Simulation summary

the gas-phase reaction ZnEtCl → ZnEt + Cl was studied in a collision-limit estimate on CCSD(T)//PBE0-D3(BJ) (remark: not checked against measurements), where its log10 k∞ (s⁻¹), upper bound, 200 °C equals -33.4, its log10 k∞ (s⁻¹), upper bound, 300 °C equals -24.6 and its log10 k∞ (s⁻¹), upper bound, 400 °C equals -18.4.
Within DFT-r2SCAN, Co replacing Ga (CoGa) in rhombohedral ZnInGaO4 (R3m) (ordered configuration, charge state 0, spin S = 2/2) is found to have a minimum principal value of the onsite force-constant tensor Φii of the cobalt atom of 18.5 eV/Å², an on-site force constant of Co along the intermediate principal axis of 18.5 eV/Å² and a Co self-force constant along the stiffest principal axis of 24.5 eV/Å².